Calculated properties

hybrid DFT (HSE06) run on ZrNi₂Si₂ (zirconium nickel silicide) (I4/mmm), Zn dopant on a Si site (ZnSi), 1 out of 10 finished: density of states within about 0.4 eV of the Fermi level = 0.428 states/eV per atom